First-principles data

DFT (r2SCAN) run on Ni at the Cu(001)/TiN(001) coincidence interface, ground-state solute site, one solute per 0.83 nm² of interface, lattice-matched at 13:9 surface cells with a 33.7° twist, TiN strained by 1.5% and 1.5% (remark: an idealized interface, with no sites tried inside the TiN) finished: nearest N neighbor distance of the Ni solute = 1.87 angstrom, nearest Cu neighbor distance of the Ni solute = 2.38 angstrom, Bader partial charge of the Ni impurity atom = -0.10 e, Hirshfeld-projected local moment on the Ni impurity atom = 0.00 μ_B, V_Voronoi of the Ni solute = 11.6 Å³